Simulation summary

formula  space group  system  method  remark  result
the reaction Si2H6* → SiH3SiH2* + H* on Si-terminated tetragonal WSi2(112) precovered with 14.5 Si per nm²  -  1.24 nm² cell  r2SCAN+rVV10//rev-vdW-DF2  not checked against measurements; the surface itself rearranges; the layer rearranges into a lower form than its reference; an adsorbed state may be short-lived; the search may have missed a lower arrangement of the layer  reaction energy (each species adsorbed separately) -1.36 eV
beryllium interstitial in amorphous Ni50Ta50  -  initially placed in the largest voids and relaxed, averaged over sites  r2SCAN meta-GGA  a learned potential made the glass  magnetic moment of Be (at rest) 0 μB; distance from Be to its nearest atom (at rest) 2.10 Å
silicon vacancy near the interface of SiO2 with the two polar faces of 4H-SiC in model 3  -  4H-SiC(0001) Si face against SiO2, interface 1, 3.2 Å into the 4H-SiC, 4 C nearest neighbours  r2SCAN meta-GGA  one site in one model; the defect moves or rebonds away from this site; a broken-symmetry spin state; the same calculation in HSE06 missed its lab check  effective correlation energy U (charge +1) 0.66 eV; effective correlation energy U (charge 0) -0.50 eV; effective correlation energy U (charge -1) 0.66 eV
*AlH3Cl + *RuCl3 → *RuHCl3 + *AlH2Cl on the mixed Al/Ru-terminated RuAl(110) surface  -  -  RPBE//rev-vdW-DF2  the path may rise further; only an estimate, as no saddle converged  activation barrier from the separately adsorbed reactants 0.25 eV
a-InGaZnO (In:Ga:Zn = 10:1:1)  -  O atom (bonded to 4 In; 3.23 Å from the defect) at an O vacancy holding two H (charge 0; as two H on metals; the missing O was bonded to 3 In and 1 Ga; nearest metals Ga at 1.8 Å, In at 2.3 Å, In at 2.4 Å, In at 2.5 Å and In at 3.6 Å)  r2SCAN meta-GGA  not checked against measurements; a learned potential made the glass; includes a lasting rearrangement of the glass; with the core hole its sign may differ  initial-state O 1s binding-energy shift (relative to its element's mean in the defect-free film) 0.15 eV; initial-state O 1s binding-energy shift (relative to the same atom without the defect) 0.19 eV
the aqueous cleavage of the Si-N bond of Si(NHSiH3)2(NH2)-NHSiH3 (a cluster model of silicon nitride) by OH⁻ with N(CH3)4⁺  -  3 further explicit waters, etchant at 1 mol/L, its parts already together, associative path  r2SCAN-D4/SMD//B3LYP-D4  this method missed its lab check  Gibbs energy of the reactant complex relative to the separated reactants (25 °C) 19.5 kJ/mol; Gibbs energy of the first transition state relative to the separated reactants (Si-O forms, 25 °C) 45.3 kJ/mol; Gibbs energy of the first intermediate relative to the separated reactants (adduct, 25 °C) 24.1 kJ/mol; Gibbs energy of the second transition state relative to the separated reactants (H transfer, 25 °C) 34.2 kJ/mol; Gibbs energy of the second intermediate relative to the separated reactants (adduct, 25 °C) 38.5 kJ/mol; Gibbs energy of the product complex relative to the separated reactants (25 °C) -37.4 kJ/mol
IGZO  P2/m  vacancy–Sn complex (V_In–Sn_Ga), ordered-cation cell, In site, coordination number 6 (O), d_avg = 2.19 Å, M = 1 μB (q = -1), M = 0 μB (q = -2)  DD-r2SCAN  the same atoms are lower as another defect; such values missed their lab check  relaxation energy (charge -1, from the geometry of charge -2) 1.17 eV; Huang Rhys factor (charge -1, from the geometry of charge -2) 36; effective phonon energy (charge -1, along the -1/-2 configuration coordinate) 28 meV; relaxation energy (charge -2, from the geometry of charge -1) 1.29 eV; Huang Rhys factor (charge -2, from the geometry of charge -1) 35; effective phonon energy (charge -2, along the -1/-2 configuration coordinate) 33 meV
Σ83 (119)[1-10] symmetric tilt grain boundary in rock-salt TiC  -  -  PBEsol + Landauer transport  the same calculation in r2SCAN missed its lab check on pure metals' clean boundaries; a lower structure may exist  specific resistance 8.21 fΩ m²; mean electron reflection probability 71.6 %; Landauer conductance per area 0.08723 ×10¹⁵ S/m²